Relaxed structures from a DFT study of these cases:
- an O vacancy with added 2 F near the interface of amorphous ZrO2 on amorphous Al2O3
- an O vacancy near the interface of amorphous ZrO2 on amorphous Al2O3

They can include metastable forms and reference structures, such as a clean host or a free molecule. Learned potentials proposed many of the starting structures, and made any amorphous part.

A periodic cell (Al52F2O157Zr40, charge +2), relaxed in r2SCAN:
251
Lattice="11 0 0 0 11 0 0 0 23.5601" pbc="T T T"
O 0.696 4.508 0.118
Zr 0.008 6.535 0.199
Zr 1.116 9.47 0.293
Zr 4.596 2.25 0.425
O 2.32 0.137 0.502
O 9.586 3.09 0.535
O 3.844 5.359 0.502
O 6.925 7.177 0.531
Zr 8.085 1.794 0.789
O 9.853 8.142 1.02
Zr 7.91 8.856 1.027
Zr 4.417 9.997 1.042
O 8.507 10.906 1.374
O 1.355 7.646 1.456
O 4.307 7.735 1.453
O 0.837 1.906 1.627
O 7.453 4.943 1.566
O 6.219 9.776 1.794
Zr 5.42 5.739 1.887
O 4.286 1.028 1.983
O 4.998 3.62 2.04
Zr 0.004 3.756 2.141
O 10.204 5.736 2.095
O 0.59 9.966 2.245
O 6.944 1.592 2.569
Zr 2.039 0.58 2.735
O 3.207 9.8 2.71
Zr 10.668 8.178 2.912
O 1.696 4.271 2.961
O 8.482 8.967 3.092
Zr 8.379 5.343 3.346
Zr 3.014 7.862 3.295
O 3.988 6.083 3.388
O 6.71 6.683 3.356
Zr 7.447 10.767 3.389
Zr 5.202 2.291 3.586
O 9.563 3.584 3.62
O 1.238 7.067 3.941
O 3.349 1.473 4.146
O 9.059 0.707 4.238
O 7.023 3.912 4.185
O 9.476 6.993 4.313
O 0.984 0.75 4.445
Zr 2.756 4.815 4.513
O 6.101 9.595 4.477
O 4.479 3.798 4.726
O 0.008 9.034 4.825
Zr 7.531 7.935 4.852
Zr 8.408 2.504 5.037
O 6.502 1.48 5.196
O 3.498 8.277 5.251
Zr 10.445 10.81 5.508
O 1.785 3.295 5.566
O 7.627 5.988 5.67
O 8.587 9.565 5.703
Zr 0.144 7.137 5.764
Zr 5.965 4.692 5.924
Zr 2.385 1.343 5.968
O 1.727 5.801 6.032
Zr 4.884 9.451 6.156
O 10.142 2.031 6.272
O 4.217 0.404 6.442
O 10.255 5.351 6.356
O 4.294 5.843 6.378
O 6.549 8.282 6.643
O 7.776 3.518 6.703
O 1.367 10.77 6.712
Zr 0.707 4.063 7.091
O 5.01 3.264 7.197
O 1.129 8.024 7.338
Zr 5.929 1.433 7.43
Zr 3.022 6.896 7.42
O 7.925 0.771 7.604
Zr 8.538 5.338 7.553
Zr 7.985 9.523 7.638
O 10.046 10.428 7.57
O 1.61 2.289 7.887
O 6.488 5.401 7.938
O 9.125 7.532 7.866
O 3.837 8.691 7.952
O 5.978 10.317 7.966
Zr 9.671 1.569 8.237
O 10.058 3.735 8.403
O 1.503 5.508 8.436
Zr 0.853 9.817 8.411
Zr 5.215 4.299 8.979
O 4.366 1.119 9.086
O 6.408 2.56 9.207
O 3.998 6.156 9.38
Zr 4.437 10.069 9.449
O 0.099 0.656 9.54
O 3.308 3.601 9.54
O 2.389 10.634 9.454
O 8.676 5.602 9.576
O 8.656 9.473 9.666
Zr 2.247 1.715 9.774
Zr 9.585 7.444 9.938
O 9.058 2.105 10.094
O 0.463 8.525 10.142
Zr 2.162 5.102 10.195
O 5.916 8.448 10.197
O 0.975 3.537 10.608
Zr 9.592 4.027 10.6
Zr 5.529 1.835 10.881
O 5.796 10.852 10.914
O 5.452 4.086 11.05
O 10.704 5.935 11.098
Zr 4.601 7.341 11.09
O 3.501 9.054 11.113
O 2.422 6.892 11.28
Zr 7.428 9.654 11.262
Zr 10.205 0.855 11.449
O 3.625 1.719 11.442
O 8.457 7.729 11.537
O 1.278 1.335 11.797
O 8.199 0.465 11.932
Zr 1.489 8.901 11.93
O 8.233 4.271 12.051
F 6.479 6.225 12.118
O 10.233 2.736 12.248
O 3.118 6.034 12.277
Al 0.938 3.124 12.384
Al 6.538 4.264 12.381
O 10.878 10.042 12.369
O 6.367 2.334 12.833
Al 2.741 1.211 12.919
Al 10.776 6.134 12.872
F 5.155 7.951 12.976
Al 7.697 7.276 13.141
O 0.759 4.72 13.246
O 7.435 9.102 13.222
O 0.958 7.42 13.251
O 2.081 10.468 13.449
Al 8.119 1.423 13.48
O 2.23 2.838 13.597
O 9.132 6.165 13.644
O 4.229 0.646 13.779
O 9.813 0.792 13.853
Al 2.594 6.645 14.027
O 6.611 4.624 14.107
Al 0.262 10.716 14.131
Al 5.566 1.62 14.31
Al 8.387 4.58 14.291
O 3.207 8.254 14.361
O 8.631 2.85 14.457
O 4.302 5.864 14.504
Al 3.585 10.034 14.5
O 6.976 0.557 14.593
O 6.861 7.235 14.826
Al 6.915 9.778 14.766
Al 1.498 4.035 14.886
Al 4.921 7.601 14.953
O 0.824 1.196 15.145
Al 10.195 2.136 15.125
O 5.234 9.459 15.148
Al 5.32 4.665 15.313
O 1.88 5.762 15.373
O 10.75 9.668 15.438
O 10.793 3.838 15.533
O 5.164 2.829 15.555
O 8.145 9.228 15.906
O 8.406 5.198 16.017
O 3.125 10.863 16.006
Al 8.162 7.369 16.1
O 2.36 3.185 16.222
Al 2.156 1.352 16.277
O 9.934 7.102 16.36
O 9.585 1.238 16.512
Al 9.27 10.44 16.606
Al 10.187 5.197 16.661
O 4.418 7.324 16.666
Al 0.01 8.468 16.706
O 5.774 4.874 17.066
Al 2.148 6.246 17.074
Al 5.46 2.453 17.346
O 1.591 7.94 17.371
Al 4.228 10.423 17.357
Al 7.57 4.704 17.544
O 5.292 0.77 17.61
O 7.203 2.883 17.563
O 0.609 5.564 17.631
O 7.329 7.123 17.657
O 7.975 0.027 17.827
Al 8.476 1.7 17.77
Al 5.58 7.62 17.904
O 10.3 9.693 17.853
O 2.416 1.535 17.989
Al 2.474 3.384 18.017
O 9.499 4.379 18.147
O 3.106 5.212 18.129
O 5.449 9.349 18.132
O 2.86 10.098 18.47
O 4.314 3.182 18.586
Al 4.819 5.003 18.64
Al 6.776 10.295 18.841
Al 2.043 8.663 18.928
O 1.078 3.569 19.148
O 9.114 2.049 19.344
Al 0.05 5.073 19.287
O 7.537 5.139 19.294
O 5.266 6.619 19.308
Al 7.957 6.987 19.443
Al 2.562 0.532 19.53
Al 10.607 10.381 19.456
O 7.568 8.876 19.618
O 9.687 6.859 19.678
O 0.749 0.651 19.783
Al 8.729 3.83 19.786
O 0.604 8.995 19.893
O 2.974 7.917 20.194
O 6.62 0.423 20.279
O 1.034 6.23 20.288
Al 0.863 2.34 20.401
O 5.241 4.45 20.431
O 2.63 2.035 20.515
Al 3.877 3.234 20.604
O 9.351 10.75 20.597
Al 8.194 1.258 20.704
Al 10.93 7.565 20.658
O 10.173 4.214 20.759
O 3.658 10.661 20.799
O 7.724 3.005 21.008
Al 2.628 6.317 21.048
Al 5.723 6.085 21.104
O 7.233 7.014 21.158
Al 7.183 8.754 21.333
O 2.9 4.548 21.378
Al 3.914 8.902 21.363
Al 5.21 0.303 21.454
O 4.971 2.236 21.61
O 5.596 9.388 21.672
Al 6.301 3.459 21.824
O 4.34 6.951 21.891
O 0.365 2.408 22.116
O 0.06 8.089 22.357
Al 9.442 10.62 22.354
O 8.404 1.026 22.483
O 6.384 5.072 22.516
Al 10.291 3.855 22.566
O 8.297 9.289 22.592
O 1.997 6.407 22.782
O 9.375 5.509 22.938
O 0.011 10.946 23.046
O 3.124 8.886 23.058
O 5.099 0.354 23.241
Al 2.471 4.55 23.151
O 2.719 2.777 23.45
Al 1.238 1.522 23.454
O 6.529 2.726 23.495
Al 7.704 5.698 23.489
Al 3.511 7.084 23.53

A periodic cell (Al52F2O157Zr40, charge +2), relaxed in r2SCAN:
251
Lattice="11 0 0 0 11 0 0 0 23.5601" pbc="T T T"
O 0.71 4.501 0.134
Al 3.288 7.125 0.063
Zr 0.03 6.546 0.165
Zr 4.616 2.275 0.421
Zr 1.103 9.452 0.365
O 9.606 3.1 0.517
O 3.746 5.397 0.517
O 7.077 7.209 0.532
O 2.309 0.136 0.566
Zr 8.115 1.809 0.813
O 10.085 8.272 1.048
Zr 8.032 8.876 1.042
Zr 4.46 9.985 1.012
O 1.667 7.537 1.262
O 4.371 7.767 1.397
O 8.564 10.933 1.407
O 7.443 4.942 1.603
O 0.848 1.926 1.66
O 6.296 9.786 1.732
Zr 5.357 5.788 1.872
O 4.337 1.083 1.984
O 4.999 3.675 1.996
O 10.227 5.851 2.115
Zr 0 3.785 2.157
O 0.777 9.777 2.39
O 6.965 1.634 2.595
O 3.351 9.869 2.699
Zr 2.077 0.574 2.76
O 1.631 4.307 3.038
Zr 10.653 8.021 3.05
O 8.493 8.93 3.108
Zr 2.982 7.927 3.221
Zr 8.29 5.322 3.412
O 3.945 6.142 3.361
O 6.654 6.688 3.367
Zr 7.401 10.771 3.362
Zr 5.163 2.385 3.586
O 9.487 3.564 3.573
O 1.28 7.017 3.889
O 3.307 1.546 4.134
O 6.941 3.918 4.225
O 9.001 0.66 4.279
O 9.403 6.944 4.394
O 0.957 0.728 4.451
O 6.101 9.615 4.491
Zr 2.634 5.012 4.581
O 4.379 3.915 4.676
Zr 7.464 7.939 4.876
Zr 8.349 2.48 5.029
O 10.957 8.933 4.95
O 3.452 8.412 5.135
O 6.416 1.494 5.177
Zr 10.419 10.797 5.538
O 1.789 3.399 5.617
O 7.534 5.971 5.692
O 8.587 9.493 5.726
Zr 2.317 1.411 5.96
Zr 5.807 4.768 5.95
Zr 10.862 7.135 6.091
O 1.566 5.916 6.166
Zr 4.771 9.456 6.162
O 10.073 1.973 6.274
O 10.173 5.147 6.28
O 4.118 0.428 6.391
O 4.138 5.931 6.405
O 7.712 3.435 6.722
O 6.484 8.316 6.666
O 1.289 10.847 6.763
O 4.87 3.3 7.179
Zr 0.725 4.103 7.195
Zr 5.795 1.458 7.355
O 7.812 0.784 7.538
Zr 8.491 5.217 7.539
O 1.097 8.087 7.457
Zr 2.868 6.895 7.643
Zr 7.824 9.672 7.603
O 9.938 10.458 7.611
O 9.401 7.272 7.697
O 1.63 2.319 7.907
O 6.426 5.36 7.928
O 3.764 8.735 7.973
O 5.845 10.383 7.961
Zr 9.548 1.611 8.233
O 10.015 3.72 8.44
O 1.521 5.45 8.548
Zr 0.765 9.869 8.451
Zr 5.143 4.287 9.01
O 4.155 1.091 9.085
O 6.274 2.475 9.124
O 4.067 6.093 9.391
O 0.029 0.76 9.51
O 8.4 9.245 9.518
Zr 4.345 10.054 9.521
O 8.573 5.55 9.579
O 2.238 10.491 9.747
Zr 2.2 1.775 9.816
O 3.254 3.652 9.751
Zr 9.473 7.397 9.921
O 8.913 2.134 10.114
O 0.075 8.709 10.072
O 5.774 8.46 10.205
O 2.273 7.376 10.376
Zr 2.127 5.259 10.464
Zr 9.548 4.019 10.634
O 0.848 3.634 10.654
Zr 5.46 1.852 10.849
O 5.824 10.912 10.812
O 5.647 4.058 11.018
O 10.652 6.022 11.1
Zr 4.378 7.299 11.053
Zr 7.3 9.572 11.231
Zr 10.186 0.794 11.434
O 3.634 9.155 11.427
O 3.589 1.687 11.47
O 8.387 7.733 11.595
Zr 1.536 8.939 11.62
O 1.232 1.36 11.785
O 8.266 0.258 11.958
O 8.241 4.436 12.194
O 3.268 5.894 12.208
O 10.126 2.677 12.254
F 6.097 6.617 12.341
O 10.923 10.054 12.341
Al 0.827 3.117 12.387
Al 6.539 4.06 12.495
O 6.583 2.211 12.73
Al 2.703 1.19 12.925
Al 10.8 6.253 12.871
O 1.154 7.436 13.046
O 0.677 4.747 13.22
Al 7.592 7.282 13.173
O 6.992 9.043 13.195
Al 8.146 1.358 13.475
O 2.1 10.447 13.456
O 2.079 2.793 13.613
F 4.67 3.4 13.637
O 4.263 0.625 13.731
O 9.159 6.307 13.723
Al 2.773 6.592 13.802
O 9.829 0.743 13.895
O 3.616 8.186 14.091
Al 0.306 10.656 14.089
Al 5.535 1.724 14.226
O 6.696 4.636 14.159
Al 8.471 4.595 14.22
Al 3.639 10.025 14.414
O 8.672 2.836 14.458
O 6.94 0.56 14.579
O 4.396 5.861 14.652
Al 1.515 4.075 14.85
Al 6.851 9.806 14.794
O 6.814 7.25 14.909
Al 10.226 2.115 15.121
Al 4.965 7.523 15.15
O 0.845 1.15 15.164
Al 5.276 4.417 15.209
O 1.985 5.818 15.241
O 5.218 9.476 15.44
O 10.8 9.625 15.424
O 10.837 3.832 15.533
O 5.299 2.632 15.758
O 8.19 9.235 15.814
O 3.179 10.861 15.947
O 8.48 5.169 16.033
Al 8.191 7.377 16.1
Al 2.228 1.35 16.223
O 2.428 3.198 16.161
O 9.955 7.098 16.426
O 9.646 1.229 16.53
Al 9.309 10.429 16.571
Al 10.252 5.207 16.652
Al 0.05 8.455 16.718
O 4.246 7.295 16.791
O 5.783 4.872 17.018
Al 2.345 6.277 16.972
Al 4.339 10.289 17.216
O 1.631 7.922 17.34
Al 5.559 2.285 17.47
Al 7.521 4.667 17.451
O 0.762 5.532 17.531
O 7.31 7.163 17.646
O 7.271 2.855 17.652
O 8.012 0.007 17.812
O 5.397 0.602 17.806
Al 8.556 1.67 17.8
O 10.329 9.689 17.837
O 2.525 1.539 17.929
Al 2.562 3.374 17.954
Al 5.555 7.553 17.956
O 3.186 5.148 18.08
O 9.692 4.391 18.2
O 5.457 9.248 18.182
O 2.936 10.074 18.379
O 4.405 3.123 18.623
Al 4.885 4.932 18.621
Al 6.708 10.368 18.798
Al 2.112 8.652 18.886
O 1.183 3.524 19.122
Al 0.2 5.032 19.223
O 7.67 5.147 19.183
O 5.28 6.538 19.328
Al 2.651 0.51 19.441
O 9.201 2.052 19.364
Al 7.982 7.05 19.407
Al 10.666 10.374 19.437
O 7.577 8.941 19.62
O 0.829 0.641 19.71
O 9.691 6.972 19.677
Al 8.84 3.843 19.779
O 0.685 9.004 19.864
O 3.058 7.916 20.142
O 1.109 6.264 20.159
O 6.678 0.451 20.299
Al 0.934 2.296 20.392
O 5.358 4.425 20.441
O 2.704 2 20.482
Al 3.957 3.208 20.581
Al 10.995 7.576 20.623
O 9.429 10.769 20.595
Al 8.252 1.275 20.723
O 3.719 10.65 20.737
O 10.282 4.254 20.752
O 7.823 3.054 21.024
Al 2.688 6.314 20.993
O 7.211 7.028 21.091
Al 5.704 6.091 21.163
O 2.972 4.532 21.319
Al 7.217 8.772 21.34
Al 5.252 0.309 21.449
Al 3.945 8.874 21.378
O 5.037 2.235 21.601
O 5.625 9.395 21.693
Al 6.367 3.471 21.828
O 4.312 6.957 21.923
O 0.405 2.39 22.099
O 0.068 8.081 22.324
Al 9.491 10.629 22.349
O 8.44 1.025 22.495
Al 10.332 3.85 22.557
O 6.406 5.093 22.558
O 1.938 6.344 22.643
O 8.359 9.289 22.585
O 9.399 5.502 22.94
O 3.09 8.921 23.024
Al 2.471 4.542 23.1
O 0.03 10.955 23.093
O 5.083 0.372 23.224
O 2.732 2.768 23.416
Al 1.246 1.518 23.488
O 6.568 2.727 23.493
Al 7.744 5.671 23.549

A periodic cell (Al52F2O157Zr40), relaxed in r2SCAN:
251
Lattice="11 0 0 0 11 0 0 0 23.5601" pbc="T T T"
O 0.68 4.51 0.139
Al 3.268 7.131 0.073
Zr 10.998 6.555 0.166
Zr 4.599 2.285 0.426
Zr 1.078 9.463 0.371
O 9.581 3.098 0.526
O 3.711 5.406 0.539
O 2.286 0.147 0.558
O 7.037 7.224 0.553
Zr 8.094 1.795 0.815
O 10.054 8.278 1.05
Zr 4.453 9.991 1.019
Zr 8.003 8.9 1.052
O 1.621 7.546 1.29
O 4.35 7.772 1.406
O 8.558 10.928 1.402
O 7.426 4.964 1.603
O 0.829 1.934 1.659
O 6.276 9.806 1.757
Zr 5.35 5.803 1.869
O 4.303 1.089 1.984
O 4.988 3.68 2.006
O 10.209 5.854 2.116
Zr 10.986 3.793 2.155
O 0.745 9.803 2.385
O 6.936 1.609 2.582
O 3.319 9.866 2.692
Zr 2.077 0.591 2.755
O 1.619 4.304 3.045
Zr 10.639 8.03 3.044
O 8.476 8.928 3.109
Zr 2.961 7.927 3.245
Zr 8.277 5.327 3.413
O 3.93 6.147 3.367
O 6.631 6.688 3.384
Zr 7.397 10.768 3.427
Zr 5.175 2.385 3.589
O 9.484 3.583 3.574
O 1.252 7.025 3.93
O 3.325 1.541 4.141
O 9.049 0.7 4.194
O 6.936 3.9 4.218
O 0.967 0.75 4.437
O 9.398 6.95 4.388
O 6.058 9.574 4.477
Zr 2.647 4.99 4.582
O 4.391 3.912 4.692
Zr 7.467 7.938 4.877
O 10.931 8.944 4.943
Zr 8.359 2.475 5.016
O 6.467 1.433 5.15
O 3.439 8.424 5.142
Zr 10.415 10.807 5.504
O 1.803 3.386 5.62
O 7.554 5.952 5.674
O 8.506 9.615 5.658
Zr 2.333 1.398 5.964
Zr 5.825 4.767 5.967
Zr 10.938 7.133 6.047
O 1.631 5.903 6.175
Zr 4.782 9.453 6.163
O 10.06 1.939 6.251
O 10.227 5.157 6.276
O 4.137 0.423 6.404
O 4.186 5.938 6.445
O 7.736 3.433 6.711
O 6.508 8.303 6.666
O 1.294 10.832 6.723
O 4.904 3.285 7.19
Zr 0.771 4.111 7.213
Zr 5.816 1.452 7.419
O 1.125 8.078 7.447
Zr 8.525 5.214 7.517
O 7.825 0.788 7.593
O 9.398 7.298 7.644
Zr 7.845 9.674 7.584
O 9.952 10.441 7.575
Zr 2.906 6.893 7.694
O 1.645 2.295 7.899
O 6.463 5.346 7.936
O 3.8 8.729 7.979
O 5.871 10.363 7.962
Zr 9.589 1.592 8.229
O 10.061 3.698 8.406
Zr 0.789 9.874 8.432
O 1.527 5.465 8.559
Zr 5.157 4.288 9.027
O 4.232 1.102 9.081
O 6.322 2.49 9.163
O 4.089 6.072 9.43
O 0.037 0.727 9.509
O 8.639 5.529 9.549
O 8.428 9.26 9.505
Zr 4.369 10.064 9.533
O 2.281 10.549 9.648
O 3.269 3.65 9.717
Zr 2.252 1.785 9.814
Zr 9.525 7.396 9.867
O 8.973 2.138 10.098
O 0.098 8.722 10.052
O 2.315 7.413 10.336
O 5.791 8.454 10.261
Zr 2.165 5.283 10.48
O 0.91 3.609 10.631
Zr 9.638 4.002 10.611
O 5.847 10.885 10.833
Zr 5.538 1.844 10.912
O 5.602 4.027 11.04
O 10.721 5.987 11.042
Zr 4.347 7.366 11.14
Zr 7.356 9.561 11.225
Zr 10.203 0.806 11.443
O 3.57 9.238 11.416
O 3.655 1.676 11.478
O 8.47 7.703 11.523
Zr 1.505 8.927 11.64
O 1.295 1.347 11.765
O 8.225 0.37 11.919
O 8.349 4.292 12.171
O 3.228 5.909 12.213
F 6.573 6.157 12.165
O 10.223 2.661 12.259
O 10.904 10.062 12.334
Al 0.919 3.102 12.373
Al 6.622 4.297 12.395
O 6.427 2.286 12.843
Al 10.809 6.191 12.82
Al 2.74 1.17 12.929
O 1.089 7.421 12.993
F 5.169 7.811 13.013
Al 7.707 7.247 13.145
O 0.732 4.724 13.184
O 7.387 9.059 13.199
Al 8.145 1.36 13.478
O 2.081 10.465 13.46
O 2.21 2.822 13.584
O 9.198 6.216 13.669
O 4.249 0.619 13.789
Al 2.708 6.569 13.842
O 9.822 0.728 13.882
O 6.687 4.57 14.137
Al 0.302 10.661 14.098
Al 8.482 4.538 14.24
Al 5.599 1.576 14.309
O 3.23 8.183 14.395
O 8.66 2.793 14.474
Al 3.572 9.974 14.468
O 6.994 0.498 14.598
O 4.386 5.818 14.594
Al 1.526 4.045 14.848
Al 6.915 9.714 14.765
O 6.885 7.226 14.86
Al 4.908 7.549 14.977
O 0.846 1.164 15.146
Al 10.227 2.094 15.117
O 5.234 9.413 15.189
Al 5.4 4.615 15.326
O 1.936 5.772 15.255
O 10.783 9.629 15.427
O 10.823 3.822 15.489
O 5.216 2.775 15.582
O 8.179 9.214 15.896
O 8.474 5.168 16.008
O 3.157 10.849 15.986
Al 8.192 7.356 16.11
O 2.391 3.177 16.186
Al 2.192 1.342 16.252
O 9.961 7.091 16.398
O 9.641 1.22 16.537
Al 10.264 5.199 16.63
Al 9.308 10.422 16.589
O 4.315 7.284 16.727
Al 0.052 8.451 16.706
Al 2.334 6.284 16.959
O 5.841 4.865 17.073
Al 4.252 10.395 17.325
Al 5.516 2.404 17.364
O 1.625 7.928 17.357
Al 7.628 4.678 17.518
O 0.748 5.523 17.531
O 7.256 2.86 17.555
O 5.352 0.718 17.663
O 7.316 7.141 17.654
O 8.011 0.007 17.837
Al 8.521 1.675 17.78
O 10.339 9.689 17.846
Al 5.557 7.595 17.908
O 2.497 1.54 17.964
Al 2.534 3.395 17.97
O 3.189 5.177 18.083
O 5.456 9.32 18.111
O 9.614 4.404 18.157
O 2.881 10.094 18.446
O 4.391 3.16 18.606
Al 4.891 4.98 18.648
Al 6.755 10.317 18.824
Al 2.072 8.651 18.908
O 1.159 3.543 19.131
Al 0.161 5.038 19.194
O 7.591 5.13 19.256
O 5.287 6.605 19.328
O 9.124 2.077 19.355
Al 7.928 7.005 19.443
Al 10.644 10.385 19.446
Al 2.606 0.527 19.505
O 7.522 8.895 19.644
O 9.65 6.949 19.681
O 0.786 0.665 19.753
Al 8.799 3.866 19.795
O 0.648 9.009 19.891
O 1.069 6.263 20.167
O 3.019 7.922 20.168
O 6.639 0.442 20.287
Al 0.92 2.338 20.407
O 2.679 2.015 20.519
O 5.295 4.458 20.459
Al 3.921 3.225 20.588
Al 10.944 7.568 20.618
O 9.39 10.781 20.587
Al 8.211 1.285 20.718
O 10.256 4.241 20.751
O 3.7 10.648 20.775
Al 2.644 6.319 21.004
O 7.798 3.062 21.058
Al 5.676 6.109 21.173
O 7.207 7.003 21.169
O 2.924 4.539 21.34
Al 7.183 8.748 21.363
Al 3.917 8.886 21.393
Al 5.226 0.309 21.46
O 5.016 2.249 21.604
O 5.601 9.388 21.741
Al 6.335 3.485 21.842
O 4.28 6.963 21.939
O 0.381 2.403 22.116
O 0.025 8.074 22.324
Al 9.462 10.629 22.338
O 8.402 1.018 22.492
Al 10.297 3.853 22.561
O 6.34 5.093 22.593
O 8.337 9.288 22.589
O 1.909 6.359 22.663
O 9.364 5.502 22.945
O 3.059 8.924 23.044
Al 2.443 4.552 23.114
O 0.004 10.954 23.082
O 5.077 0.387 23.238
O 2.712 2.782 23.436
Al 1.228 1.529 23.487
O 6.549 2.729 23.504
Al 7.705 5.698 23.534
